Simulation summary

compound	symmetry	case	theory	remark	residual resistivity in the dilute limit (averaged over directions) [μΩ cm per at.%]
CuAl	C2/m, No. 12	H at a vacancy of Cu near Cu on Al's site, replacing one 4i Al atom whose nearest neighbor is Cu at 2.43 Å, cell with β = 125°	RPBE + defect scattering theory	not checked against measurements	7.48